With HSE06 on r²SCAN+rVV10 geometries, we obtain for layered hexagonal (held flat) GaN with Ca on 18.8% of the cation sites and compensating vacancies on 6.25% of the N sites (stress-free, one quasi-random Ga39Ca9N45 cell) (remark: not checked against measurements) a highest occupied level relative to that of the wurtzite phase, aligned at the anions of 0.40 eV and a LUMO level relative to the wurtzite phase's LUMO, aligned at the anions of 0.36 eV.

With HSE06 on r²SCAN+rVV10 geometries, we obtain for layered hexagonal (held flat) AlN with Li on 12.5% of the cation sites and Si on 25% of the cation sites (stress-free, one quasi-random Al30Si12Li6N48 cell) (remark: not checked against measurements) a highest occupied level relative to that of the wurtzite phase, aligned at the anions of -0.20 eV and a LUMO level relative to the wurtzite phase's LUMO, aligned at the anions of -0.18 eV.

With HSE06 on r²SCAN+rVV10 geometries, we obtain for B3-type AlN with Fe at 8.33% cation-site occupancy (cell and ions relaxed to zero stress, single Al44Fe4N48 SQS cell) (remark: not checked against measurements) a highest occupied level relative to that of the wurtzite phase, aligned at the anions of 0.12 eV and a LUMO level relative to the wurtzite phase's LUMO, aligned at the anions of -0.50 eV.

Calculations on zinc blende AlN with In on 16.7% of the cation sites and La on 16.7% of the cation sites (stress-free, one quasi-random Al32In8La8N48 cell) with HSE06 on r²SCAN+rVV10 geometries (remark: not checked against measurements) yield a highest occupied level relative to that of the wurtzite phase, aligned at the anions of -0.11 eV and a LUMO level relative to the wurtzite phase's LUMO, aligned at the anions of -0.08 eV.

Calculations on sphalerite-type ZnO with Ce occupying 4.17% of the cation sublattice and compensating vacancies occupying 4.17% of it (cell and ions relaxed to zero stress, single Zn44Ce2O48 SQS cell) with HSE06 on r²SCAN+rVV10 geometries (remark: not checked against measurements) yield a highest occupied level relative to that of the wurtzite phase, aligned at the anions of -0.01 eV and a LUMO level relative to the wurtzite phase's LUMO, aligned at the anions of -0.12 eV.

With HSE06 on r²SCAN+rVV10 geometries, we obtain for layered hexagonal (held flat) ZnO with Y on 12.5% of the cation sites and compensating vacancies on 6.25% of the cation sites (stress-free, one quasi-random Zn39Y6O48 cell) (remark: not checked against measurements) a highest occupied level relative to that of the wurtzite phase, aligned at the anions of -0.30 eV and a LUMO level relative to the wurtzite phase's LUMO, aligned at the anions of -0.01 eV.

With HSE06 on r²SCAN+rVV10 geometries, we obtain for cubic zinc-blende GaN with 16.7% of the cations substituted by Be and 16.7% by Si (cell and ions relaxed to zero stress, single Ga32Be8Si8N48 SQS cell) (remark: not checked against measurements) a highest occupied level relative to that of the wurtzite phase, aligned at the anions of -0.36 eV and a LUMO level relative to the wurtzite phase's LUMO, aligned at the anions of -0.11 eV.